Computed values

[SevenNet-l3i5+D3(BJ) (machine-learned potential)] Ga1 In1 S5 Te1 (#1): bulk modulus = 18 GPa
[PET-OMat-S (machine-learned potential)] Ag5 Mg1 Sc4 (#123): bulk modulus = 72 GPa
[DFT-PBEsol] Ir8 Mg1 (#139): bulk modulus = 314 GPa
[PET-OMat-S (machine-learned potential)] Ta2O5 (tantalum pentoxide) (#12): bulk modulus = 80 GPa
[SevenNet-l3i5 (machine-learned potential)] Ag2 Bi1 K2 Na2 Sb1 (#6): bulk modulus = 17 GPa
[DFT-PBEsol] In4 P1 Sb3 (#160): bulk modulus = 47 GPa
[DFT-PBEsol] Ta3WMo2 (P4/mmm): bulk modulus = 251 GPa
[MACE-MPA-0 (machine-learned potential)] Cd1 Hg4 Se2 Te3 (#160): bulk modulus = 37 GPa
[DFT-PBEsol] Cs1 Cu1 F3 (#127) (remark: doubtful): bulk modulus = 33 GPa
[DFT (r2SCAN)] KTlHgSnTe4 (I222): bulk modulus = 21 GPa
[hybrid DFT (HSE06)] Co3 Fe1 Ga4 (#123) (remark: doubtful): bulk modulus = 111 GPa
[DFT-PBEsol] Hf1 Mn2 Ti3 (#123): bulk modulus = 152 GPa
[SevenNet-0 (machine-learned potential)] Ga2 Lu3 Ni2 Sc1 (#107): bulk modulus = 71 GPa
[DFT-PBEsol] Hg4 Se4 Te1 Zn1 (#44): bulk modulus = 51 GPa
[SG4] Al3 Y4 Zn1 (#123): bulk modulus = 68 GPa
[DFT-PBEsol] Cd1 Mg1 S6 Zn4 (#8): bulk modulus = 72 GPa
[DFT-PBEsol] Ba1 Sn2 Te3 (#15): bulk modulus = 30 GPa
[DFT (LDA)] Al1 In4 P5 (#119): bulk modulus = 73 GPa
[DFT (r2SCAN)] TaNbO5 (Cm) (remark: doubtful: it relaxed to a cell whose proportions differ from the given one's by over 8%): bulk modulus = 64 GPa
[DFT-PBEsol] beta-tungsten disilicide: bulk modulus = 235 GPa; vs experiment: WSi2 (I4/mmm): bulk modulus = 222 GPa
[DFT-PBEsol] C1 N1 Nb2 Ru2 (#74): bulk modulus = 304 GPa
[PET-OMat-S+D3(BJ) (machine-learned potential)] As1 Ge1 Mg1 Sb1 (#24): bulk modulus = 48 GPa
[DFT-PBEsol] Be1 S2 Zn1 (#8): bulk modulus = 86 GPa
[DFT-PBEsol] Ag2 Cu5 (#166): bulk modulus = 147 GPa